Calculated properties

- TaZr5Ge4 (P4/m, No. 83): DFT (r2SCAN) heat of formation -0.84 eV/atom
- In4AuNi2 (R-3m, No. 166): DFT (LDA) (remark: doubtful: it includes the strain energy of another functional's geometry) heat of formation -0.08 eV/atom
- Nb2RhAl3 (P63/mmc): PET-OMat-S (machine-learned potential) heat of formation -0.60 eV/atom
- Ni2HfAs2 (P-3m1, No. 164): r2SCAN+rVV10 heat of formation -0.64 eV/atom
- Sn2Ga3PtY3 (P-62m, No. 189): hybrid DFT (HSE06) (remark: doubtful: it includes the strain energy of another functional's geometry) heat of formation -0.85 eV/atom
- Au8Pt4La (I4/mmm, No. 139): DFT (LDA) (remark: doubtful: it includes the strain energy of another functional's geometry) heat of formation -0.23 eV/atom
- AuScY2 (Imm2, No. 44): DFT (LDA) (remark: doubtful: it includes the strain energy of another functional's geometry) heat of formation -0.41 eV/atom
- RuScSi (P-62m, No. 189): OFR2 (remark: doubtful: it includes the strain energy of another functional's geometry) heat of formation -0.91 eV/atom
- VInCsCl6 (P312, No. 149): DFT (r2SCAN) (remark: not the ground state) heat of formation -1.74 eV/atom
- CrW6Mo2 (Immm, No. 71): DFT (PBEsol) heat of formation 0.03 eV/atom
- ordered Hf0.6Ti0.4S0.4Se1.6 (C2/m, No. 12): r2SCAN+D3(BJ) heat of formation -1.50 eV/atom
- TaZr2S6 (C2/m, No. 12), freestanding sheet, 1-layer-thick film: SevenNet-0 (machine-learned potential) (remark: doubtful: it includes the strain energy of another functional's geometry) heat of formation -1.33 eV/atom
- MoHfGe (Pnma, No. 62): DFT (LDA) (remark: doubtful: it includes the strain energy of another functional's geometry) heat of formation -0.59 eV/atom
- SnAgMg (I4/mmm, No. 139): OFR2 (remark: doubtful: it includes the strain energy of another functional's geometry) heat of formation -0.08 eV/atom
- CoRh (P-3m1, No. 164): SevenNet-0 (machine-learned potential) heat of formation 0.07 eV/atom
- SrCuFe2F8 (Cmmm): DFT (r2SCAN) (remark: doubtful: it includes the strain energy of another functional's geometry) heat of formation -2.68 eV/atom